First-principles data

nitrogen-vacancy–hydrogen complex near the interface of Si3N4-capped polar GaN, 1.5 Å inside the a-Si3N4 layer, measured from interface 1 with the Ga-face (0001) of GaN | r²SCAN (remark: one site in one model; shallow levels aren't counted; the passivant doesn't stay bonded at the defect; the defect moves or rebonds away from this site) | q(EF = E_VBM), GaN 2 e | charge state with the lowest formation energy for EF at the CBM of GaN 0.00 e
nitrogen vacancy with added hydrogen near the interface of pseudomorphic Al0.25Ga0.75N on GaN(0001), 1.6 Å into the Al0.25Ga0.75N from interface 2, the N face, (000-1), of GaN against Al0.25Ga0.75N | HISS (remark: one site in one model; shallow levels aren't counted; the passivant doesn't stay bonded at the defect) | q(EF = E_VBM), GaN 2 e | charge state with the lowest formation energy for EF at the CBM of GaN 0.00 e